Within ωB97M-V/SMD//B3LYP-D4, the first transition state in the aqueous cleavage of the In-As bond of In(OH)2(H2O)-AsH2 (a cluster model of InAs) by acetic acid (3 further explicit waters, etchant at 1 mol/L, a path on which the metal first binds the new group; at this point: In-O forms) is found to have a Wiberg index of the scissile In–As bond to the leaving group of 1, an intrinsic atomic orbital partial charge on the central indium atom of 1.29 e, an IAO-derived partial atomic charge on the As being displaced of -0.10 e and a Wiberg bond order (WBO) of the forming indium–oxygen bond of 0.10.
the second transition structure along the aqueous reaction pathway for water-induced In–As scission in InAs modeled as an In(OH)2(H2O)-AsH2 cluster (3 further explicit waters, in pure water, hydrolysis; at this point: In-As breaks) was studied in ωB97M-V/SMD//B3LYP-D4, where its Wiberg index of the scissile In–As bond to the leaving group equals 0.15, its intrinsic atomic orbital partial charge on the central indium atom equals 1.58 e and its IAO-derived partial atomic charge on the As being displaced equals 0.16 e.